Computed values

HSE gives the (001) surface of CaSn2F6 [P-1] (ending in F over Sn, from the bulk band edges) an electron affinity of 1.81 eV. r²SCAN gives the Bi2S6O21 (001) surface [P-1] (outermost layer O, subsurface O and S, from the bulk band edges) an electron affinity of 4.56 eV. HSE predicts that the (101) surface of BaPr2MnS5 [I4/mcm] (ending in Pr over S, from the bulk band edges) (remark: 4f levels left out) has an electron affinity of 2.58 eV. HSE predicts that the (110) surface of Ga2SnTe [I-42d] (ending in Ga2SnTe over Ga2SnTe, from the bulk band edges) has an electron affinity of 4.01 eV. r2SCAN+U predicts that the (31-1) surface of Ca2Mn3O8 [C2/m] (ending in 2 O over Mn, from the bulk band edges) has an electron affinity of 4.39 eV. r²SCAN gives the (0001) surface of Sr2Zr7O16 [R-3] (ending in 3 O over 3 Zr, from the bulk band edges) an electron affinity of 2.24 eV. r²SCAN gives the (010) surface of La2TiVN5 [Cmc21] (ending in half a plane of N over N, from the bulk band edges) an electron affinity of 4.27 eV. r²SCAN gives the MgHgSi2As4 (001) surface [I-4] (outermost layer half a layer of As, subsurface MgSi, from the bulk band edges) an electron affinity of 4.38 eV. r²SCAN predicts that the zircon-type CaCrO4 (101) surface (outermost layer Ca, subsurface 2 O, from the bulk band edges) has an electron affinity of 3.57 eV. r²SCAN gives the Nd2Mn3Sb4S12 (001) surface [P-1] (outermost layer Mn, subsurface S, from the bulk band edges) (remark: 4f levels left out) an electron affinity of 3.29 eV. HSE predicts that the (001) surface of ZnWO4 [P21/c] (ending in O over O and ZnW, from the bulk band edges) has an electron affinity of 6.19 eV. r2SCAN+rVV10 predicts that the C10H8CoN8O2 (100) surface [P-1] (outermost layer O2H2, subsurface H, from the bulk band edges) has an electron affinity of 3.31 eV. r2SCAN+rVV10 predicts that the C14H16CdN2O6S (100) surface [C2/c] (outermost layer 2 H, subsurface C2H, H and H, from the bulk band edges) has an electron affinity of 2.50 eV. r2SCAN+rVV10 predicts that the Ag2GeSe2S (100) surface [Cmc21] (outermost layer Se, subsurface Ag, from the bulk band edges) has an electron affinity of 4.98 eV. HSE gives the Ba4Sn3O10 (010) surface [Cmce] (outermost layer O, subsurface Ba and Sn, from the bulk band edges) an electron affinity of 0.68 eV. r²SCAN gives the B1 RbF (100) surface (outermost layer RbF, subsurface RbF, from the bulk band edges) an electron affinity of -0.20 eV. HSE gives the CaMgSnO4 (001) surface [Imma] (outermost layer Sn2O4, subsurface Ca, from the bulk band edges) an electron affinity of 3.06 eV. r²SCAN predicts that the Cu2CdGeSe3S (001) surface [Cm] (outermost layer half a layer of Cu, subsurface SeS, from the bulk band edges) has an electron affinity of 4.66 eV. HSE gives the hexagonal Na3P (0001) surface [P63/mmc] (outermost layer Na, subsurface NaP, from the bulk band edges) an electron affinity of 1.84 eV. HSE gives the C7H14Ag2N4S2 (001) surface [P-1] (outermost layer N, subsurface AgC, from the bulk band edges) an electron affinity of 2.80 eV. r²SCAN gives the Al7BN8 (001) surface [Cm] (outermost layer N, subsurface Al2N, from the bulk band edges) an electron affinity of 1.47 eV. HSE gives the (001) surface of SrFe2(P2O7)2 [P-1] (ending in half a plane of SrFe over O, from the bulk band edges) an electron affinity of 3.37 eV. HSE predicts that the La3CuSiS7 (10-10) surface [P63] (outermost layer S, subsurface S and La, from the bulk band edges) has an electron affinity of 3.40 eV. HSE predicts that the (NH4)3Ga2(PO4)3 (20-1) surface [C2/c] (outermost layer O, subsurface O, O and 3 H, from the bulk band edges) has an electron affinity of 2.33 eV.